Computed values

compound; symmetry; case; method; result
La on 3-plane MgS on Si(110); -; -; DFT (PBEsol); "log10 of the mid-gap state density 12.95 per eV and cm²; interfacial work of separation 1.40 J/m^2"
Zr2TlN; P63/mmc; (0001) surface; r2SCAN+rVV10; surface energy σ 1.95 J/m^2